## Gd2Ge2O7 in P1, interstitial Ag
r2SCAN results
binding energy Eb of one inserted Ag atom: -3.70 eV
V(host + one Ag atom) − V(host): 22.6 Å³
change in total magnetic moment of the cell on adding one Ag atom: 1 Bohr magnetons

## Hg2In8SnSe3S13 in R3m, interstitial Ag
r2SCAN results
remark: may include the filling of a band
binding energy Eb of one inserted Ag atom: 0.17 eV

## Mg4In4SiTe12 in C2, #5, Ag interstitial
r²SCAN+rVV10 results
remark: may include the filling of a band
binding energy Eb of one inserted Ag atom: 0.07 eV

## ordered Mg0.5Cd0.5Se in P-4m2, #115, Ag interstitial
r²SCAN+rVV10 results
remark: in a cell of 12 atoms, may include the filling of a band
binding energy Eb of one inserted Ag atom: -2.18 eV